Calculated properties

1. MoCr<sub>5</sub>Ge<sub>2</sub> [P-4m2]: r2SCAN electrons per atom (filled shells, Mo 4d) 5.4, band centre from the Fermi level (filled shells, Mo 4d) -3.16 eV, electrons per atom (filled shells, Cr 3d) 5.2, band centre from the Fermi level (filled shells, Cr 3d) -2.26 eV, electrons per atom (filled shells, Ge 4s) 1.2, band centre from the Fermi level (filled shells, Ge 4s) -10.36 eV
2. RbMnF<sub>4</sub> [P2<sub>1</sub>/c]: r²SCAN+U other spins edge below the valence band top 2.31 eV, other spins edge above the conduction band bottom 1.78 eV